Simulation summary

PBE gives TiCuCoAl (space group #99) a V/N of 13.1 Å3/atom.